{"formula": "rhombohedral Ba2Pt6ZnSi", "sg": "R-3m", "xc": "r2SCAN", "N_5d(EF) of Ba in states/(eV·Ba atom)": 0.13, "N_5d(EF) of Pt in states/(eV·Pt atom)": 0.17, "N_3d(EF) of Zn in states/(eV·Zn atom)": 0.008, "N_3p(EF) of Si in states/(eV·Si atom)": 0.21}